| Compound | Symmetry | Theory | Average volume per atom [Å³ per atom] |
|---|---|---|---|
| Al3CoNb2 | P63/mmc, No. 194 | r2SCAN | 15 |
| AlIr6Nb2Si3 | I4mm, No. 107 | GAM | 14 |
| IrPt | P4/nmm, No. 129 | SevenNet-0 (machine-learned potential) | 15 |
| Cd4S3Te | R3m, No. 160 | Stillinger-Weber (force field) | 27 |